Task: estimate the PBEsol result for Zr at the coincidence interface of Mo(110) with Ta-terminated WC-type TaN(0001) (one solute atom per 1.05 nm², matched at 15:14 surface cells, rotated by 0.4°, TaN strained by 1.4% and -0.7%) (remark: the same calculation in r2SCAN missed its lab check; an idealized interface, with no sites tried inside the TaN).
Answer: Rice-Wang change in the work of separation per solute atom (negative if embrittling) (solute on the TaN fracture surface) 0.27 eV